First-principles data

Calculations on ordered InP0.2Sb0.8 (R3m, rhombohedral) with LDA yield a DOS near E_F (about ±0.2 eV) of 0.046 states/eV per atom.

With PBEsol+SOC, we obtain for CrBa2TeO6 (Fm-3m, cubic) a DOS near E_F (about ±0.2 eV) of 0.191 states/eV per atom, a largest local spin magnetic moment μ_spin of 3.003 μB and a largest absolute orbital contribution to an atom's magnetic moment of 0.044 μB.